DFT results

According to evGW0@PBEsol, ordered In₀.₂Al₀.₈P₀.₈Sb₀.₂ [No. 44] has a calculated band gap of 0.66 eV.